HfZr3O8 in Pmm2, +3% biaxial strain in the (010) plane by PET-OMat-S (machine-learned potential) => lowest q = 0 optical phonon frequency ν_opt (minus sign if imaginary) -85.37 cm^-1
Au2BC2 in I4/mmm, tetragonal by GGA-PBEsol (remark: doubtful: it relaxed to a cell whose proportions differ from the given one's by over 8%) => mean atomic volume 12.7 Å3/atom
TiPtSi2 in P4/mmm, tetragonal, in the TiNiSi2 lattice by r²SCAN => density of states N(E) averaged over approximately E_F ± 0.2 eV 0.509 states/eV per atom, Fermi velocity averaged over the Fermi surface 4.810 10⁵ m/s
ordered In0.25Ga0.75As0.75Sb0.25 in Amm2, orthorhombic, applied [010]–[100] shear of +1.5% by SevenNet-0 (machine-learned potential) => total energy per atom referenced to zero strain 0.285 meV/atom, tangential stress 0.230 GPa
HfSe3, freestanding sheet by GGA-PBE => ionization potential 5.15 eV
AgCu4 in C2/m, -1% biaxial strain in the (100) plane by MACE-MPA-0 (machine-learned potential) => mean atomic volume 13.2 Å3/atom
Pb4P in I4/mmm, tetragonal by GGA-PBEsol => formation energy from the elements 0.08 eV/atom
ZrNbSi2O8 in P1, triclinic by rSCAN (remark: doubtful: it includes the strain energy of another functional's geometry) => formation energy from the elements -2.94 eV/atom